1. Ta₂Re₄Mo (space group C2/m): DFT (PBEsol) elastic-constant Debye temperature T_D 376.8 K
2. Ge2TeSe6 (space group C2/m), +0.8% biaxial strain in the (010) plane: r²SCAN+rVV10 lattice constant a 16.35 Å, unit-cell edge length b 3.692 Å, unit-cell parameter c 7.678 Å, density 5.525 g/cm3, mean NN distance 2.596 Å, minimum first-shell coordination distance d_min of Te 2.775 Å